rubidium indium arsenide RbInAs4 (space group No. 5), (10-1) facet | r2SCAN+rVV10 | surface energy σ 0.53 J/m2
lanthanum gallium oxide La3Ga5O12 (space group No. 5), (11-1) facet | r2SCAN | surface energy σ 1.01 J/m2
2H-GaSb (10-12) | r2SCAN (remark: may be polar) | surface energy σ 0.69 J/m2
lead iron osmium oxide Pb2FeOsO6 (space group No. 146), (21-31) facet | r2SCAN | surface energy σ 0.79 J/m2